DFT results

The (0001) surface of Po [R-3m] (12.6 Å film) was studied in DFT-PBEsol (remark: doubtful), where its electronic DOS in a window of about ±0.2 eV centered on the Fermi energy equals 0.853 states/eV per atom.